| formula | symmetry | method | E_f [eV per atom] |
|---|---|---|---|
| PaIrAl | P-62m | DFT (r2SCAN) | -0.96 |
| Y2MnAgC | P4/mmm | DFT (r2SCAN) | -0.38 |
| orthorhombic GaGeY₂ | Amm2 | DFT (r2SCAN) | -0.92 |
| WRuRhIr | Pmmm | DFT (r2SCAN) | -0.24 |
| monoclinic IrSSn₃ | C2/c | DFT (r2SCAN) | -0.36 |
| orthorhombic AgAuF₄ | Fddd | DFT (r2SCAN) | -1.25 |
| Tl2OsCl6 | C2/m | r2SCAN+rVV10 | -0.98 |
| orthorhombic BaNiNpS₃ | Cmcm | DFT (r2SCAN) | -1.83 |
| trigonal BiFS | P3m1 | r2SCAN+rVV10 | -1.37 |
| ZnMnN | Cm | DFT (r2SCAN) | -0.26 |
| rhombohedral Ca₂PPd₃ | R3̄m | DFT (r2SCAN) | -0.81 |
| hexagonal FeGa₃Y₂ | P6₃/mmc | DFT (r2SCAN) | -0.51 |
| triclinic C₄H₁₃N₃NiO₆V₂ | P1̄ | r2SCAN+rVV10 | -0.86 |
| monoclinic AgAs₂Cl₃Hg₃ | C2/c | r2SCAN+rVV10 | -0.51 |
| rhombohedral Eu₃O₁₄Sb₃Zn₂ | R3̄m | DFT (r2SCAN) | -2.22 |
| rhombohedral Mn₃Na₄S₈U | R3̄m | DFT (r2SCAN) | -1.34 |
| rhombohedral CuS₈Ti₄ | R3̄m | DFT (r2SCAN) | -1.36 |
| monoclinic Cu₂O₈Pt₃ | C2/m | r2SCAN+U | -0.67 |
| PbSn(PO4)2 | P21/c | DFT (r2SCAN) | -2.18 |
| tetragonal BCo₂SiY | I4mm | DFT (r2SCAN) | -0.57 |
| tetragonal AcF₈Mn₂Na | I4̄ | r2SCAN+U | -3.44 |
| Ti12Ga3Al | P4/mmm | DFT (r2SCAN) | -0.32 |
| DyPdGa2 | Cmcm | DFT (r2SCAN) | -0.87 |
| tetragonal RbCmS₄ | P4/nbm | r2SCAN+rVV10 | -1.40 |